Simulation summary

1. CoGe2 (cobalt digermanide) [No. 136], biaxially strained by +3% in the (001) plane: PBEsol DOS near EF (about ±0.2 eV) 0.637 states/eV per atom, strain energy Es 18.17 meV per atom, average in-plane normal stress (+ tensile, − compressive) 5.447 GPa
2. IrPtNi3Al5 [No. 99]: HSE06 DOS near EF (about ±0.2 eV) 0.235 states/eV per atom
3. CrSn2 [No. 180], biaxially strained by -0.75% in the (0001) plane: optB88-vdW DOS near EF (about ±0.2 eV) 0.751 states/eV per atom, spin polarization near EF 16.62 %, largest single-site spin moment (m_max) 2.590 Bohr magnetons
4. SbTe [Fm-3m]: vdW-DF3-opt2 DOS near EF (about ±0.2 eV) 0.652 states/eV per atom, avg. Fermi velocity vF 13.49 10⁵ m/s
5. PtAgF6 [No. 148], 4 GPa: r2SCAN DOS near EF (about ±0.2 eV) 0.969 states/eV per atom
6. Pt4CoAl5 [P4/mmm], +4.5% shear strain between [001] and [100]: r2SCAN DOS near EF (about ±0.2 eV) 0.307 states/eV per atom, spin polarization near EF 6.14 %, largest single-site spin moment (m_max) 1.047 Bohr magnetons
7. V2OF5 [No. 5], -3.6% (001) biaxial strain, out-of-plane dimension fixed: PBEsol DOS near EF (about ±0.2 eV) 0.539 states/eV per atom, spin polarization near EF 100 %, strain energy Es 4.932 meV per atom, average in-plane normal stress (+ tensile, − compressive) -1.775 GPa
8. Co3Pt2Fe3 [No. 166]: SCAN+rVV10 DOS near EF (about ±0.2 eV) 0.654 states/eV per atom, spin polarization near EF -56.71 %, largest single-site spin moment (m_max) 3.119 Bohr magnetons
9. YPd5Al4 [P4/mmm], -1.5% uniaxial strain along [100]: r2SCAN DOS near EF (about ±0.2 eV) 0.378 states/eV per atom
10. FeAgO4 [No. 82]: PBEsol DOS near EF (about ±0.2 eV) 0.550 states/eV per atom, spin polarization near EF 79.92 %, largest single-site spin moment (m_max) 0.705 Bohr magnetons
11. Ba2IrScO6 [No. 225]: PBEsol DOS near EF (about ±0.2 eV) 0.475 states/eV per atom, spin polarization near EF -19.27 %, G_VRH 92.78 GPa, Hill Young's modulus EH 233.8 GPa, elastic stiffness constant C11 299.9 GPa, elastic stiffness constant C12 93.77 GPa
12. RuNi5 [No. 38], biaxially strained by +2.4% in the (010) plane: HSE06 (remark: doubtful: the cells may be in different spin or electronic states, so their differences needn't come from the stated change) DOS near EF (about ±0.2 eV) 0.401 states/eV per atom, spin polarization near EF -36.33 %, largest single-site spin moment (m_max) 1.236 Bohr magnetons
13. HfSnZnN [Cmcm]: r2SCAN+rVV10 DOS near EF (about ±0.2 eV) 0.254 states/eV per atom
14. TaAu3 [No. 225]: HISS DOS near EF (about ±0.2 eV) 0.317 states/eV per atom, avg. Fermi velocity vF 7.443 10⁵ m/s
15. CaPdNi [No. 74]: HSE06 DOS near EF (about ±0.2 eV) 0.336 states/eV per atom
16. LaIrSbO6 [No. 149], biaxially strained by -4.5% in the (0001) plane: r2SCAN DOS near EF (about ±0.2 eV) 0.545 states/eV per atom, spin polarization near EF -99.31 %, largest single-site spin moment (m_max) 0.638 Bohr magnetons, strain energy Es 47.99 meV per atom, average in-plane normal stress (+ tensile, − compressive) -12.00 GPa
17. Nb3TaMo4 [No. 123]: WC DOS near EF (about ±0.2 eV) 0.655 states/eV per atom
18. Rb2N2F [C2/m], on the lattice of K2N2F: AM05 DOS near EF (about ±0.2 eV) 0.423 states/eV per atom
19. TiCo [Pm-3m]: PBEsol+SOC DOS near EF (about ±0.2 eV) 1.171 states/eV per atom, largest single-site spin moment (m_max) 0.700 Bohr magnetons, largest orbital moment magnitude on any atom 0.026 Bohr magnetons
20. NiAl4 [No. 87]: HSE12s DOS near EF (about ±0.2 eV) 0.336 states/eV per atom
21. BaCrSe3 [No. 221], in the BaMoSe3 lattice: r2SCAN+SOC DOS near EF (about ±0.2 eV) 0.650 states/eV per atom, largest single-site spin moment (m_max) 2.975 Bohr magnetons, largest orbital moment magnitude on any atom 0.014 Bohr magnetons
22. ScCo2Ga2 [No. 139], in the YCo2Ga2 lattice: PBEsol DOS near EF (about ±0.2 eV) 0.693 states/eV per atom
23. Ti2InSi [No. 123]: PBEsol DOS near EF (about ±0.2 eV) 0.575 states/eV per atom, avg. Fermi velocity vF 3.356 10⁵ m/s, G_VRH 48.87 GPa, Hill Young's modulus EH 129.5 GPa, elastic stiffness constant C11 220.2 GPa, elastic stiffness constant C12 68.64 GPa
24. tetragonal yttrium dicarbide, uniaxially strained by +2% along [110], zero transverse strain: TM DOS near EF (about ±0.2 eV) 0.261 states/eV per atom, avg. Fermi velocity vF 9.106 10⁵ m/s